{"compound": "PtS2", "space_group": "P-3m1", "system": "sheet, 2 layers", "method": "r²SCAN", "theoretical minimum direct band gap [eV]": 1.381}
{"compound": "As2 Ga5 In1 Sb4", "space_group": "No. 156", "system": "neutral As vacancy (next to 1 Ga and 3 In), 36-atom cell, from the pure elements", "method": "GGA-PBEsol", "remark": "doubtful", "E_f [eV]": 2.03}
{"compound": "(010)-oriented Al1 As1 Ga2 Sb2 surface", "space_group": "No. 44", "system": "6.4 Å film", "method": "HSE", "ionisation energy [eV]": 5.10}
{"compound": "Ag1 Au3 In1", "space_group": "No. 156", "method": "LDA", "remark": "doubtful: the k-mesh, or the interpolation on it, may be too coarse", "D(E) averaged from about 0.2 eV below to about 0.2 eV above E_F [states/eV per atom]": 0.325}
{"compound": "(0001)-oriented hcp Gd surface", "space_group": "No. 194", "system": "5.8 Å film", "method": "r²SCAN", "remark": "doubtful: it includes the strain energy of another functional's geometry", "surface energy per unit area [J m-2]": 0.91}
{"compound": "(11-20)-oriented Cl1 F3 Sr2 surface", "space_group": "No. 160", "system": "6.3 Å film", "method": "PBE0@PBE", "ionisation energy [eV]": 7.73}
{"compound": "Ge3 Si1 Sn2", "space_group": "No. 44", "method": "GGA-PBE", "remark": "doubtful", "D(E) averaged from about 0.2 eV below to about 0.2 eV above E_F [states/eV per atom]": 0.048}
{"compound": "Ga3AsP2", "space_group": "Cmc21", "method": "GGA-PBEsol", "E_f [eV atom⁻¹]": -0.36}
{"compound": "Cu4 O1 S1", "space_group": "No. 215", "method": "LAK", "m_h* (harmonic average over directions) [mₑ]": 0.457}
{"compound": "WMoGeSi3", "space_group": "P4mm", "system": "neutral Si-on-Ge antisite, 24-atom cell", "method": "BLYP", "D(E) averaged from about 0.4 eV below to about 0.4 eV above E_F [states/eV per atom]": 0.136}
{"compound": "(10-10)-oriented 2H-AlN surface", "system": "5.4 Å film", "method": "PET-OMat-S (machine-learned potential)", "surface energy per unit area [J m-2]": 1.98}
{"compound": "ordered AlAs0.25P0.75", "space_group": "No. 215", "method": "PET-MAD-S 1.6+D3(BJ) (machine-learned potential)", "modulus of rigidity (Hill average) [GPa]": 45.74, "Young's modulus E in the Hill approximation [GPa]": 115.0, "maximum zone-centre phonon frequency ω_max of the modelled cell [cm⁻¹]": 429.5, "excess enthalpy over a mechanical mixture of F-43m AlAs and F-43m AlP [meV/atom]": 5.421, "ν_VRH": 0.257, "empirically estimated Vickers hardness [GPa]": 6.907}
{"compound": "C2 Mo1 Ta1", "space_group": "No. 187", "system": "neutral H at an interstitial site, 36-atom cell", "method": "r²SCAN", "D(E) averaged from about 0.4 eV below to about 0.4 eV above E_F [states/eV per atom]": 0.436}
{"compound": "Al8 Co1 Fe4 Ni3", "space_group": "No. 221", "method": "GGA-PBE", "net magnetization [μ_B/atom]": 0.00}
{"compound": "Ge1 Rh1", "system": "slab model of the (100) surface, about 9 Å thick, with Sb for the outermost Ge", "method": "WC", "workfunction [eV]": 4.51}
{"compound": "(11-20)-oriented wurtzite MgTe surface", "system": "13.7 Å film", "method": "GGA-PBEsol", "surface energy per unit area [J m-2]": 0.34}